Computed values

Q: What does r2SCAN+U give for CsPuBr2Cl6 (P-1)?
A: The mean Bader charge (Cs) is 0.89 e, the mean Bader charge (Pu) is 2.30 e, the mean Bader charge (Br) is -0.03 e and the mean Bader charge (Cl) is -0.52 e.

Q: What does r2SCAN give for FeRhIrZn (F-43m)?
A: The mean Bader charge (Fe) is 0.81 e, the mean Bader charge (Rh) is -0.43 e, the mean Bader charge (Ir) is -0.88 e and the mean Bader charge (Zn) is 0.50 e.